A P atom occupying a S lattice site (P_S) (site 4 of 4) in Hf₂SnS₄Se₂ (P3m1, no. 156) (1 in 16) was studied in GGA-PBEsol (remark: doubtful: the moment doesn't fit the electron count, so bands are partly filled on this k-mesh), where its total spin moment ms of the cell equals 0.749 μ_B and its maximum local spin moment equals 0.276 μ_B.
Within HSE, the K₂MnCl₄Br₂(101) surface (I4/mmm, no. 139) (22.6 Å film) is found to have a ⟨dNN⟩ of 2.551 Å, a slab thickness between the outermost nuclei of 20.97 Å and a shortest nearest-neighbor distance of 2.270 Å.
Within HSE, a Bi atom occupying a Ca lattice site (Bi_Ca) in CaCl₂ (Pbcn, no. 60) (1 in 8) is found to have a calculated widest band gap in the vicinity of the Fermi level of 2.953 eV, a calculated occupied-unoccupied gap of 1.754 eV, a total spin moment ms of the cell of 1 μ_B and a maximum local spin moment of 0.438 μ_B. In the lab, undoped CaCl2 (Pnnm) shows a band gap of 10.5 eV (single crystal, XPS and quantum yield).
The (100) surface of TiAl6 (C2/m) (14.2 Å film) was studied in HSE, where its calculated bandgap equals 0.00 eV.
BaGeAs (P-6m2) was studied in MACE-MPA-0 (machine-learned potential) (remark: without LO-TO splitting), where its maximum zone-center phonon frequency (no LO-TO splitting) equals 136 cm⁻¹.
Within BLYP, a Hf atom occupying a Nb lattice site (Hf_Nb) (site 3 of 4) in Ta₂Nb₄As₃P₃ (P1, no. 1) (1 in 16) is found to have a N(E) within ~0.4 eV of EF of 0.354 states/eV per atom.
Within MS-PBEl, an Au atom occupying a Mg lattice site (Au_Mg) in MgCdSSe (P4/mmm, no. 123) (1 in 8) (remark: doubtful: it includes the strain energy of another functional's geometry) is found to have a substitution energy of 4.00 eV.
Ba₂Sr₂N₂FBr (P2/m, no. 10) was studied in GGA-PBEsol, where its formation energy from the elements equals -1.61 eV per atom.
Within r²SCAN, a neutral vacancy on the vanadium sublattice (v_V) in Ti₅VAu₂ (P4̄m2, no. 115) (32-atom cell) is found to have a mean radial displacement of the defect's first coordination shell (positive outward) of 0.005 Å and a displacement d_max of the most displaced host atom of 0.062 Å.
A Te atom occupying a Se lattice site (Te_Se) (next to 2 Sc and 4 Y) in YScSe₂ (P4/mmm, no. 123) (1 in 16) was studied in MACE-MPA-0 (machine-learned potential), where its substitution energy equals 1.16 eV.
CaPdCuZn (R3m, no. 160) was studied in r²SCAN, where its N(E) within ~0.4 eV of EF equals 0.394 states/eV per atom.
Mn₃FeB₂C₂ (Pm, no. 6) was studied in MACE-MPA-0 (machine-learned potential) (remark: doubtful: it relaxed to a cell whose proportions differ from the given one's by over 8%), where its isotropic aggregate VS equals 4.143 km/s and its Debye characteristic temperature from elastic data equals 704.0 K.
Within EAM (force field), the Au₃Ag₃Al₂(101̄0) surface (P6̄2m, no. 189) (18.8 Å film) is found to have an E_surf of 0.99 J/m^2.
A Nb atom occupying a vanadium lattice site (Nb_V) in Ta₂V₃Mo (R3̄m, no. 166) (1 in 12) was studied in HSE (remark: doubtful: the average over energy may be far from the value at the Fermi level itself, and can even change the other way), where its N(E) within ~0.4 eV of EF equals 0.410 states/eV per atom.
Within r²SCAN, a Cd atom occupying an Au lattice site (Cd_Au) in MgScPtAu (F4̄3m, no. 216) (1 in 16) is found to have a substitution energy of 0.92 eV.
Within r²SCAN, a neutral Nb interstitial (Nbᵢ) in NbNiSn (F4̄3m, no. 216) (24-atom cell) is found to have a N(E) within ~0.4 eV of EF of 0.911 states/eV per atom.
Within HSE, the Fe₂Pd₃Ni(100) surface (C2/m, no. 12) (7.9 Å film) is found to have a magnetic moment of 1.42 μB per atom.
Within HSE, a La atom occupying an Y lattice site (La_Y) in tetragonal YC₂ (1 in 8) is found to have a substitution energy of 0.42 eV.
Within r²SCAN, IrInO₄ (P2/c, no. 13) is found to have an a-axis length of 4.607 Å, a b lattice parameter of 5.752 Å, a c-axis lattice parameter of 5.322 Å, a mass per unit volume of 8.748 g/cc, a ⟨dNN⟩ of 1.969 Å and a conventional unit cell angle β of 92.93 deg.
Within GGA-PBEsol, a F atom occupying an O lattice site (F_O) in CmO₂ (Fm3̄m, no. 225) (1 in 16) is found to have an a-axis length of 5.381 Å, an average distance from the dopant site to its 4 nearest neighbors of 2.391 Å and a ΔV/V (per-atom volumes) of 1.332 %.
anatase-type TaNO was studied in SevenNet-l3i5 (machine-learned potential), where its K0 equals 213 GPa.
Within r2SCAN+D3(BJ), the Sc₄CS₃(100) surface (I4/mmm, no. 139) (10.1 Å film) is found to have a work function of 2.80 eV.
Within MACE-MPA-0 (machine-learned potential), a Sc atom occupying a Ta lattice site (Sc_Ta) (next to 3 S and 3 Se) in Hf₂Ta₂SSe₇ (P3m1, no. 156) (1 in 6) (remark: doubtful: it includes the strain energy of another functional's geometry) is found to have a substitution energy of -2.43 eV.
A Li atom occupying a Cu lattice site (Li_Cu) (site 2 of 2) in Cu₃SiTe₄ (I4̄2m, no. 121) (1 in 12) was studied in LDA (remark: doubtful: it includes the strain energy of another functional's geometry), where its substitution energy equals -1.43 eV.
Within HSE, the (001) surface of Sc2SbSe (Pnma) (6.7 Å film) is found to have a N(E) within ~0.2 eV of EF of 1.090 states/eV per atom.
CaTi₃Bi₄ (Fmmm, no. 69) was studied in GGA-PBEsol, where its N(E) within ~0.4 eV of EF equals 0.541 states/eV per atom.
Pt₄Ni₃Cu₉ (Amm2, no. 38) was studied in r²SCAN, where its a-axis length equals 3.673 Å, its b lattice parameter equals 7.358 Å and its c-axis lattice parameter equals 14.65 Å.
TaPt2S5Te (Cm) was studied in r2SCAN+D3(BJ), where its average distance d_avg from S to the 3 nearest atoms equals 2.451 Å.
Within GGA-PBEsol, a neutral Ag-on-Li antisite in LiRaAgAs2 (I-4m2) (25-atom cell, from the pure elements) is found to have a defect formation enthalpy ΔHf of 1.12 eV.
the ZrIr₂In(100) surface (I4/mmm, no. 139) (6.4 Å film) was studied in HSE (remark: doubtful: it includes the strain energy of another functional's geometry), where its E_surf equals 2.22 J/m^2.
the RbK₂P(110) surface (Fm3̄m, no. 225) (16.8 Å film) was studied in MS1, where its CBM depth below vacuum equals 1.75 eV.
Within SCAN, Mo₅Sn (Cmmm, no. 65) (remark: doubtful: it includes the strain energy of another functional's geometry) is found to have a formation energy from the elements of 0.16 eV per atom.